Simulation summary

Si40O40N18C10H14 model of amorphous SiOCN with 11 at.% hydrogen, reaction Si-O + H2S → Si-SH + H-O of one molecule with one Si-O bond, at one 1.68 Å bond picked for a low product, with the attacked Si bonded to 2 O, 1 N and 1 C, and the leaving O to 2 Si at an angle of 153° to the bond, with the molecule beside it, before it reacts; r2SCAN+rVV10 (remark: the glass is a bond-switching model); distance from the attacked Si to the leaving O 1.68 Å; distance from the attacked Si to the molecule's S 4.70 Å; distance from the molecule's S to the transferred H 1.34 Å; distance from the leaving O to the transferred H 2.90 Å